Calculated properties

DFT-r2SCAN run on Zr5Ga2C3 (space group R-3m), neutral Ga vacancy finished: change in net magnetic moment per vacancy = 0.06 μB
r2SCAN+U run on Co3Fe4(PO4)6 (space group P-1, #2), neutral O vacancy (VO) finished: change in net magnetic moment per vacancy = 0.00 μB